With PET-OMat-S (machine-learned potential), we obtain for Pb₄MgSe₂Te₃ in I4mm (remark: without LO-TO splitting) a highest-frequency Γ mode without LO–TO splitting of 209 cm-1.
With GGA-PBEsol, we obtain for Mn₅Pd in Amm2 an electronic density of states near the Fermi level (within about 0.2 eV) of 1.254 states/eV per atom.
With HSE12s, we obtain for chromium antimonate in Cmmm a theoretical energy band gap of 3.28 eV.
Calculations on HfNb6C2N5 in Imm2 (at 8 GPa) with r²SCAN yield a maximum first-shell bond length around carbon of 2.219 Å and a volumetric strain of -2.501 %.